Computed values

formula & symmetry & case & functional & remark & result \\
\hline
BH3 adsorbed on bare Ir(111) & - & coverage 0.98 per nm², reacted: split into BH (on Ir) and 2 × H (on Ir), 2 B-H bonds opened & RPBE & the same calculation in r2SCAN+rVV10 missed its lab check; counts from the monomer, though the vapour can be largely dimers; other products may be lower & reactive adsorption energy relative to the gas-phase molecule (negative = exothermic) -2.54 eV \\
SrRuO3/t-PbTiO3 (P4mm)/SrRuO3 (001) junction with SrO-terminated electrodes at zero bias (short circuit) & - & thickness 17 cation planes, terminated by TiO2, in-plane biaxial strain -2%, SrRuO3 in the cubic perovskite structure strained to match the ferroelectric, abrupt junctions, single-domain state & r²SCAN+rVV10 & not checked against measurements; carriers spilled into the film in r2SCAN+rVV10, so barriers and fields reflect a pinned band edge, not the interface & ratio of the out-of-plane polarization in the middle of the film to that of the bulk 68 % \\
dissociative electron capture by gaseous RuOBr2 to give RuBr2⁻ and atomic oxygen & - & - & r²SCAN-D4//ωB97X-D3(BJ) & not checked against measurements; a ground state's spin is unsure & thermochemical threshold Eth(0 K) 2.09 eV \\
HfSiO4 & I41/amd & vacancy on the Si sublattice, μ_tot(q = -1) = 1 μB, μ_tot(q = -2) = 2 μB, q = -2 in a metastable atomic configuration & r2SCAN & one charge is never the lowest (negative U); a lower electronic state was found; such barriers missed their lab check, and real ones can be far lower & Eb,n (classical, CC diagram, q = -1 before capture) 0.01 eV; Marcus electron-capture barrier, q = -1 0.01 eV \\
methylated amorphous SiO2 with 2.8 Si-CH3/nm² and 1.4 OH/nm² (model of SiOCH) & - & reaction O-[C3H9Si]* + MoCl5 → O-MoCl4* + [C3H9Si]Cl at a full inhibitor layer of (dimethylamino)trimethylsilane (bound by SiMe3(NMe2) + H* → SiC3H9* + C2H7N; 0.7 per nm²), A = 1.45 nm² per cell & r²SCAN+rVV10 & not checked against measurements; one patch of a glass that a learned potential made; the slab may have a lower form & ETS − E(separated reactants) 1.35 eV; activation barrier from the adsorbed state 1.90 eV; adsorbed-product state energy with respect to the isolated reactants -0.60 eV; ΔE_rxn (separated reactants → separated products) -0.10 eV \\
single Cu atom on suspended pristine single-layer 1H-WSe2, 6% biaxial tension applied & - & adsorbed state, 81-atom supercell of the sheet & HSE06+rVV10 on r²SCAN+rVV10 geometries & the spin state depends on the k-mesh & absolute HOMO level on the vacuum scale, atom side -4.60 eV; E_LUMO − E_vac (atom side) -4.32 eV \\
N on O's site in amorphous In-Ga-Zn oxide (In:Ga:Zn = 1:2:1) & - & charge -1, as a nitride ion, with N bonded to Zn at 1.88 Å, Zn at 1.89 Å, Ga at 1.93 Å, Zn at 1.94 Å & r2SCAN & a learned potential made the glass & highest defect-mode frequency in the harmonic, fixed-host approximation 681 cm⁻¹; Bader charge q_Bader of that N -1.55 e \\
a-In–Ga–Zn–O with cation ratio In:Ga:Zn = 1:1:2 & - & O vacancy (charge +1; the missing O was bonded to 1 Ga and 2 Zn; nearest metals Ga at 1.9 Å, Zn at 2.1 Å, Zn at 2.5 Å, Zn at 3.2 Å and Ga at 3.3 Å) & r2SCAN & not checked against measurements; a learned potential made the glass; this form is never the stable one in HSE06 & rms width of the whole ESR spectrum from In, Ga and H hyperfine coupling 75.9 mT; standard deviation of the complete electron paramagnetic resonance line shape from hyperfine coupling to all indium, gallium and hydrogen nuclei but the single largest contributor 9.0 mT; fractional spin participation ratio in a supercell of approximately 160 atoms 0.036 \\
monoclinic HfO2 & P21/c & Ba substituting for Hf, N↑ − N↓ equivalent to 1 μB at q = +1 and 0 μB at q = 0 & DD-r²SCAN & the host also self-traps holes; such values missed their lab check & vertical hole photoionization energy of the defect in charge state +1 2.64 eV \\
clean α-Al2O3(0001) slab & - & surface Al atom (bonded to 3 O, and to C and Zn of the adsorbate; 0.3 Å above the adsorbate-free surface's top heavy atom) beside intact adsorbed ZnEt2, surface coverage 0.73 nm⁻² & r²SCAN ΔSCF on r²SCAN+rVV10 geometries & its lab check passed, but had no case like this; at best metastable, as a reacted form is lower & Al 2p3/2 binding energy shift relative to the substrate peak 0.13 eV; Al 2p3/2 XPS shift due to initial-state effects, measured from the substrate's own peak -0.11 eV; final-state component of the Al 2p3/2 CLS (referenced to the substrate line) 0.24 eV \\
InGaZnO4 & P2/m & F–Al complex (F_{i}–Al_{Ga}), cation-ordered cell, minimum-energy defect configuration for every charge state & HSEsol & the supercell may bias an open shell's anisotropy; not checked against measurements & P_min (q = 0), lowest principal value of the elastic dipole tensor Pij (P > 0 for expansion) 2.5 eV; intermediate principal elastic dipole component, charge 0 (sign convention: positive = expansive) 11.0 eV; largest principal value of the elastic dipole tensor in charge state 0 (positive for lattice expansion) 12.9 eV \\
isolated neutral Sc–Cs atom pair & - & lowest-energy state found, zero impact parameter, as a function of c.m. collision energy & scalar-relativistic PBE0 & not checked against measurements & minimum interatomic separation R_min in a collision at 1000 eV 0.613 Å; minimum interatomic separation R_min in a collision at 3000 eV 0.4263 Å \\